First-principles data

Formula  Symmetry  System  Functional  Result
wurtzite ZnTe  P63mc  +2.4% uniaxial strain along [0001]  DFT (PBEsol)  mean transverse strain -0.506 %
tetragonal AlB2N3  I-4m2, #119  +0.8% biaxial strain parallel to (001)  DFT (PBEsol)  lattice constant a 2.729 Å; lattice constant c 11.86 Å; density 3.407 g/cm³; mean distance to the nearest neighbour 1.652 Å; shortest distance from B to its first shell of neighbours 1.614 Å; longest distance from B to its first shell of neighbours 1.624 Å
tetragonal Ni2YB2C  I4/mmm, #139  (001) biaxial strain, ε_∥ = -3%, ε_⊥ = 0  DFT (PBE)  density of states within about 0.2 eV of the Fermi level 0.480 states/eV per atom; energy relative to the unstrained cell 28.29 meV/atom; mean in-plane stress, positive in tension -14.73 GPa
GaSb  -  under 2 GPa pressure  DFT (PBE)  volume 28.8 Å³ per atom